Calculated properties

compound, symmetry, case, functional, density of states within about 0.4 eV of the Fermi level [states/eV per atom]
Zr2C, Fd-3m, on the lattice of Ti2C, optB88-vdW, 0.612
A15 Ti3Ir, Pm-3n, -, r2SCAN+SOC, 1.219